La3Rh2In3 (P-62m); vdW-DF-cx; D(E) averaged from about 0.2 eV below to about 0.2 eV above E_F 0.734 states/eV per atom
Au1 Pd4 Sn1 (0 1 0) (C2/m, no. 12), 7.9 Å thin film; PBEsol; D(E) averaged from about 0.2 eV below to about 0.2 eV above E_F 0.558 states/eV per atom
Ta1 Zn3 (10-11) (P6_3/mmc, no. 194), 9.4 Å thin film; HSE06; D(E) averaged from about 0.2 eV below to about 0.2 eV above E_F 0.461 states/eV per atom
Au1 Ga1 Zr1 (P6_3mc, no. 186); PBEsol; D(E) averaged from about 0.2 eV below to about 0.2 eV above E_F 0.318 states/eV per atom; arithmetic mean of the Voigt and Reuss shear moduli 68.89 GPa; Hill Young's modulus E_H 177.0 GPa; C11 247.8 GPa; C12 122.5 GPa; C13 82.66 GPa
BaPd2Ag4 (I4/mmm), (100) surface, 10.5 Å film; LDA; D(E) averaged from about 0.2 eV below to about 0.2 eV above E_F 0.346 states/eV per atom
Al1 C1 Cr2 (11-20) (R-3m, no. 166), 7.0 Å thin film; LDA; D(E) averaged from about 0.2 eV below to about 0.2 eV above E_F 0.850 states/eV per atom; near-E_F spin polarization 19.70 %; maximum local spin moment 2.783 μB
Ca2 Mg6 Y1 (11-20) (P6/mmm, no. 191), 13.6 Å thin film; HSEsol (remark: doubtful); D(E) averaged from about 0.2 eV below to about 0.2 eV above E_F 0.862 states/eV per atom
Sn3 Y5 (1 0 1) (I4/mcm, no. 140), 10.8 Å thin film; LDA; D(E) averaged from about 0.2 eV below to about 0.2 eV above E_F 1.129 states/eV per atom
Ti6C5, (110) film, about 9 Å thick, with Nb for the outermost Ti; HISS; D(E) averaged from about 0.2 eV below to about 0.2 eV above E_F 0.278 states/eV per atom; near-E_F spin polarization 20.20 %; maximum local spin moment 0.250 μB
Co2 Sc2 Zn1 (1 0 0) (Immm, no. 71), 9.8 Å thin film; HSE06; D(E) averaged from about 0.2 eV below to about 0.2 eV above E_F 0.507 states/eV per atom
Cr3 V1 W2 (1 1 0) (P4/mmm, no. 123), 8.4 Å thin film; HISS; D(E) averaged from about 0.2 eV below to about 0.2 eV above E_F 0.514 states/eV per atom
B4 Zr3 (0 1 0) (Immm, no. 71), 8.8 Å thin film; HSE06; D(E) averaged from about 0.2 eV below to about 0.2 eV above E_F 0.338 states/eV per atom